Computed values

| Formula | Space group | Method | Magnetic moment [μB/atom] |
|---|---|---|---|
| ScRh3Ge2 | P6mm | DFT (r2SCAN) | 0.0 |